Simulation summary

ωB97M-V/SMD//B3LYP-D4 gives the transition state in the aqueous oxidation of the Si-Ge bond of SiH(GeH3)2-GeH3 (a cluster model of SiGe) by H2SO5 (3 further explicit waters, etchant at 1 mol/L, its parts already together, one-step oxidation; at this point: Si-O forms, Ge-O forms, Si-Ge breaks, O-O breaks and 2 H transfers) a Si–Ge(leaving group) Wiberg bond index of 0.77, an intrinsic atomic orbital partial charge on the central silicon atom of 0.45 e, a net atomic charge of the leaving Ge from IAO population analysis of 0.21 e and a Wiberg index of the developing Si···O bond of 0.39.
r2SCAN ΔSCF gives a Zn atom (neighbours O at 1.97, 2.03 and 2.14 Å; H at 1.55 Å; nearest metal Ga at 2.90 Å; 1.55 Å from the defect) at interstitial H (charge -1; as H on metal; nearest metals Zn at 1.6 Å, Zn at 2.2 Å, Zn at 2.4 Å, Zn at 2.8 Å and Ga at 2.8 Å) in amorphous Ga-Zn oxide (Ga:Zn = 1:1) (remark: not checked against measurements; a learned potential made the glass; usually not the lowest form at this charge; includes a lasting rearrangement of the glass; without the cell's charged background, about 0.2 eV higher per unit of positive charge) a Zn 2p core-level shift (CLS) from the mean Zn binding energy in the pristine film of 0.37 eV.
PBEsol gives the band of the antisymmetric Si-H stretch of SiH3 bonded to Si (mixed with the antisymmetric Si-H stretch of SiH3 bonded to C; one mode per cell) at the reacting site after the step Si2H6(g) → SiH3* + SiH3* (at the two atoms of one dimer (bare Si and bare C)) on otherwise H-covered Si(001)-2×1 (2.4 nm² cell) (remark: not checked against measurements; the product may have lower forms; rough, from few k-points) an IIR per cell (in-plane, x + y) of 63 km/mol.
rev-vdW-DF2 gives a 3-atom Bi cluster on hydroxylated monoclinic HfO2(-111), with 2.3 terminal OH and 2.3 bridging OH per nm² (lowest form found, unreacted with the surface) (remark: the same calculation in r2SCAN+rVV10 missed its lab check) an Eb/n relative to isolated adatoms (positive = attractive) of 1.29 eV, an E_(N−1) + E1 − EN (adsorbed clusters and isolated adatom) of 1.66 eV and an average binding energy per atom of the supported cluster, free-atom reference (positive = bound) of 2.09 eV.
r2SCAN+rVV10 gives the band of the rock of CH3 bonded to Si (mixed with the antisymmetric Si-C stretch of CH3 bonded to Si; the 2nd highest in wavenumber of 3 such; 2 modes per cell) at the reacting site before the step O-SiMe3* + GaMe3 → O-GaMe2* + SiMe4 (earlier: SiMe3(NMe2) binds at O-H and loses NMe2 as HNMe2) on α-cristobalite SiO2(101) surface with 4.9 single silanol groups per nm² (cell covering 1.6 square nanometres) a fraction of the band's vibrational character from the assigned motion of 58 %.
r2SCAN-D4/SMD//B3LYP-D4 gives the aqueous cleavage of the Si-Si bond of Si(SiH3)F2-SiH3 (a cluster model of silicon) by water (6 further explicit waters, in pure water, an alternative to the lowest path found, associative path) (remark: this method missed its lab check) a Gibbs free energy barrier at 25 °C (largest rise from the reactants or any preceding minimum) of 66.3 kJ/mol.
HSE06 gives O on N's site with added H near the interface of Al2O3 on GaN(0001) (at a depth of 4.1 Å in GaN, measured from interface 1 between its Ga face (0001) and Al2O3) (remark: one site in one model; this method missed its lab check) an isotropic part of the 69Ga hyperfine tensor at the atom with the largest spin, charge state +1 of 986.7 MHz.
harmonic transition-state theory on r2SCAN+rVV10//rev-vdW-DF2 predicts that the reaction Al(CH3CH(CH2)CH3)3* → Al(CH3CH(CH2)CH3)2* + CH3CH(CH2)CH3* on Al-terminated θ-CuAl2(001) precovered with 7.1 Cl per nm² (1.83 nm² of surface per periodic cell) (remark: the same calculation in rev-vdW-DF2 missed its lab check on clean surfaces' barriers; the surface itself rearranges; it may split as it lands; the layer rearranges into a higher form than its reference, and a lower one may exist; may be too fast, as any rise to the separated fragments isn't counted) has a log10 of the rate constant of the forward reaction in s⁻¹ at 200 °C of -1.6, a log10 of the rate constant of the forward reaction in s⁻¹ at 300 °C of 0.6 and a log10 of the rate constant of the forward reaction in s⁻¹ at 400 °C of 2.2.